With rev-vdW-DF2, we obtain for Cd₅HgSe₄Te₂ in No. 156 (+1.5% strain applied along the [112̄0] axis) a strain energy of 0.597 meV per atom and a uniaxial stress (tension positive) of 0.440 GPa.
With r²SCAN+D4+SOC, we obtain for BeCd₄SSe₄ in No. 160 a cell volume per atom of 25.5 Å³/atom.